Crystal, Symmetry, Functional, VRH shear modulus G [GPa], E_Hill [GPa], ΔE (vs. F4̄3m phase) [meV atom⁻¹], ν (Hill average)
tetragonal AgAuSn, I4mm, PET-MAD-S 1.6 (machine-learned potential), 10.52, 30.22, 29.77, 0.436